{"compound": "Na2NiO2", "space_group": "Immm", "system": "+3% uniaxial strain along [100], other dimensions held", "method": "PET-MAD-S 1.6 (machine-learned potential)", "ΔE vs. the undeformed cell [meV/atom]": 8.223, "tension-positive uniaxial stress [GPa]": 7.166}